At the r²SCAN level, the (11-22) surface of Na3Sc2Pb3 (P63/mcm) shows a vacuum work function of 3.33 eV.

According to r²SCAN, MnAlSiO5 (Pnnm) has a net magnetization of 0.00 Bohr magnetons per atom.

According to r²SCAN, the point defect v_Ge^{×} in NiGeF6 (R-3, No. 148) has a ΔM_tot per vacancy of 0.00 μ_B.

At the G0W0@r²SCAN (with r²SCAN's spin-orbit coupling added) level, BeAg2SiTe4 (I-4, No. 82) shows a calculated Eg^dir (G0W0+SOC) of 1.84 eV and a calculated energy of the minimum direct gap above Eg in G₀W₀ with SO coupling of 0.09 eV.

According to RPBE, the (001) surface plane of Pd5Nd2Ge2 (P4/mmm, No. 123) has a H adsorption energy (RPBE) of -0.332 eV, a ΔE_ads(CO) at the RPBE level of -0.82 eV and an E_ads(H) − E_ads(CO) (RPBE) of 0.48 eV.

At the r²SCAN+rVV10 level, CaHg3Te4 (P-43m) shows a G of 7 GPa and an elastic modulus (E) of 18 GPa.

At the the study of doping limits (r²SCAN, against HSE06's band edges) level, ScRbO2 (R-3m, No. 166) shows an n-type Fermi-level pinning position below the conduction band edge of 1.83 eV and a p-type doping limit relative to the valence band maximum of 0.53 eV.

At the r²SCAN level, Co3H (P6_3/mmc, No. 194) shows a G of 117 GPa and an elastic modulus (E) of 299 GPa.

According to HSE06, La2PbBr2 (P-3m1, No. 164) has a calculated minimum direct band gap of 0.82 eV.

According to r²SCAN, GaZn3Sr4 (Pmm2, No. 25) has a V/N of 31.2 Å^3/atom.

According to r²SCAN+U, V4Mn3LaO12 (Im-3, No. 204) has a formation energy from the elements of -2.57 eV/atom.

At the r²SCAN level, Sc3SiN (P4/mbm) shows a calculated band gap of 0.00 eV.

According to r²SCAN, InCe2Ge2 (P4/mbm, No. 127) (remark: the magnetic order is undecided) has a largest site-resolved magnetic moment of 0.93 μ_B, a μ_0M_s of 0.00 T, an abs((N_↑ − N_↓)/(N_↑ + N_↓)) at EF of 0.00 % and a min(E_non-FM) − EFM of -3 meV per magnetic atom.

According to r²SCANh, KCu11P4O16 (Cm, No. 8) has a V/N of 13.0 Å^3/atom.

At the HSE06 level, monoclinic MoRb2O4 shows a calculated minimum direct band gap of 6.10 eV.

At the r²SCAN level, the (111) surface plane of Ga3Zr5 (I4/mcm, No. 140) shows a specific surface energy of 1.82 J/m^2.

According to r²SCAN, the (10-2) surface plane of Pd3NiSi4 (P2_1/m, No. 11) (ISPIN = 1) has a vacuum work function of 4.75 eV.

At the r²SCAN level, the (11-1) surface plane of alpha-V2Zn2O7 shows a H2O adsorption energy at a metal or metalloid cation site of -1.03 eV, a NH3 adsorption energy at a metal or metalloid cation site of -1.45 eV and a H2O adsorption energy minus NH3 adsorption energy on a metal/metalloid cation of 0.42 eV.

According to r²SCAN, CuBC4N4 (P-43m, No. 215) has a V/N of 15.6 Å^3/atom.

According to r²SCAN+rVV10, Cs2KSbCl6 (Fm-3m) has a formation energy from the elements of -1.86 eV/atom.

At the the study of doping limits (r²SCAN, against HSE06's band edges) level, ZrZnN2 (Pna2_1, No. 33) shows a p-type doping limit relative to the valence band maximum of 1.46 eV, an n-type Fermi-level pinning position below the conduction band edge of 1.29 eV and a min(n-type doping limit below CBM, p-type doping limit above VBM) of 1.29 eV.

According to r²SCAN+rVV10, the (120) surface of CdBeTe2 (Pna21) has a specific surface energy of 0.41 J/m^2.

According to r²SCAN, Zn4Se3S (R3m, No. 160) has a G of 31 GPa and an elastic modulus (E) of 81 GPa.

According to r²SCAN, MnAu3I6O18 (P-1, No. 2) (remark: the magnetic order is undecided) has a net magnetization of 0.14 Bohr magnetons per atom.